HSE06 ΔSCF on r2SCAN+rVV10 geometries run on amorphous HfO2 surface with OH at an areal density of 6.7 nm⁻², C atom (in CH4AlO; bonded to 3 H and Al) of the adsorbed product of the step O-AlMe2* + H2O → O-AlMe(OH)* + CH4 (earlier: AlMe3 monomer binds at O-H and loses Me as CH4), coverage 0.84 per nm² (remark: not checked against measurements; one small patch, and a learned potential made the glass; the product may have lower forms) finished: C 1s XPS chemical shift vs. gas-phase Al(CH3)3 (its C bonded to 3 H and Al) = -1.26 eV